First-principles data

| compound | functional | remark | result |
|---|---|---|---|
| amorphous In0.54Sn0.24Zn0.14Si0.08O1.59 | r2SCAN+rVV10 | a learned potential made the glass | dens. 6.327 g/cc; elastic modulus 111 GPa; average coordination number of the cations 5.37; average bond length 2.085 Å; formation energy -1.86 eV per atom |
| amorphous Hf0.69Nb0.31O2.155 | r2SCAN | a learned potential made the glass | ε(0) 21.0 |
| amorphous Al0.75Sr0.15La0.1OxNy (N/(N+O) = 0.36) | r2SCAN+rVV10 | a learned potential made the glass | dens. 3.788 g/cc; elastic modulus 135 GPa; average coordination number of the cations 4.75; average bond length 2.099 Å; formation energy -2.55 eV per atom |
| amorphous Ga36In32Zn22Hf10 oxide | r2SCAN+rVV10 | a learned potential made the glass | dens. 6.369 g/cc; elastic modulus 112 GPa; average coordination number of the cations 4.99; average bond length 2.032 Å; formation energy -2.05 eV per atom |
| amorphous Si58Ca28Zr14 oxynitride with 7% N | r2SCAN | a learned potential made the glass | ε(0) 9.02 |
| amorphous Si0.4C0.36H0.24 (ρ = 2.502 g/cm³) | r2SCAN+rVV10 | a learned potential made the glass | elastic modulus 208 GPa; average bond length 1.914 Å; formation energy 0.0656 eV per atom; pressure (−Tr(σ)/3) -2.5 GPa |
| amorphous Sn0.55In0.31Ga0.14O1.775 | r2SCAN+rVV10 | a learned potential made the glass | dens. 6.490 g/cc; elastic modulus 116 GPa; average coordination number of the cations 5.59; average bond length 2.073 Å; formation energy -1.79 eV per atom |
| amorphous Si0.65Al0.19B0.16OxNy (N/(N+O) = 0.65) | r2SCAN+rVV10 | a learned potential made the glass | dens. 2.800 g/cc; elastic modulus 181 GPa; average coordination number of the cations 3.87; average bond length 1.705 Å; formation energy -1.65 eV per atom |
| amorphous Hf0.73Ti0.19Sc0.08O1.96 | r2SCAN with HSE06's shift | a learned potential made the glass | theoretical Tauc gap 4.39 eV; refractive index at a wavelength of 633 nm 2.153 |
| amorphous Si0.54Zn0.34B0.12O1.6 | r2SCAN+rVV10 | a learned potential made the glass | dens. 3.048 g/cc; elastic modulus 60.6 GPa; average coordination number of the cations 3.91; average bond length 1.726 Å; formation energy -2.53 eV per atom |
| amorphous Si94Mg6 oxide | r2SCAN with HSE06's shift | a learned potential made the glass | theoretical Tauc gap 7.47 eV; refractive index at a wavelength of 633 nm 1.465 |
| amorphous Si50B25Ti25 oxide | r2SCAN with HSE06's shift | a learned potential made the glass | theoretical Tauc gap 4.81 eV; refractive index at a wavelength of 633 nm 1.635 |
| amorphous Hf0.42La0.3Ti0.19Y0.09O1.805 | r2SCAN with HSE06's shift | a learned potential made the glass | theoretical Tauc gap 4.60 eV; refractive index at a wavelength of 633 nm 2.101 |
| amorphous Hf0.45Zr0.29Al0.16Si0.1O1.92 | r2SCAN with HSE06's shift | a learned potential made the glass | theoretical Tauc gap 5.36 eV; refractive index at a wavelength of 633 nm 2.016 |
| amorphous Si52C38O10 at 2.305 g/cm³ | r2SCAN with HSE06's shift | a learned potential made the glass; this method failed a lab check: refractive index | refractive index at a wavelength of 633 nm 2.721 |
| amorphous Ti0.72La0.28O1.86 | r2SCAN | a learned potential made the glass | ε(0) 28.8 |